C4H5N3O2 in P1, at 8 GPa | DFT (LDA) | computed minimum direct band gap: 1.875 eV
Ru3RhCo6 in P3m1, +3% uniaxial strain along [1-100] | DFT-PBEsol | volume: 11.9 Å³ per atom
orthorhombic HfTiPd₂Ni₂Al₂ in Pmn2₁, No. 31, biaxial ε∥ = +2%, (001) plane | DFT-r2SCAN | electronic DOS in a window of about ±0.4 eV centered on the Fermi energy: 0.657 states/eV per atom | strain-induced change in total energy: 5.738 meV per atom | average in-plane normal stress (+ tensile, − compressive): 3.618 GPa
orthorhombic Mn₂Co₃Al in Cmmm, No. 65, uniaxial strain ε = +1% along [001] | DFT-PBEsol | maximum first-shell bond length around aluminum: 2.870 Å | mean transverse normal strain: -0.357 %